First-principles data

At the PBE+D3(BJ) level, BiTaCl8 (P2, monoclinic) shows a mean distance from the Bi site to its 2 nearest neighbours of 2.472 Å.

At the PBE+D3(BJ) level, InBNBi (Cm, monoclinic) shows a mean distance from the Bi site to its 2 nearest neighbours of 2.481 Å.